- Mg substituting for Al at the Σ3 (112)[1-10] symmetric tilt grain boundary in CsCl-type NiAl, substituting for Al 1.3 Å from the boundary plane, one solute atom per 0.80 nm²: r2SCAN (remark: not checked against measurements) E$_{seg}$ relative to a substitutional site in bulk NiAl (negative if bound) -0.11 eV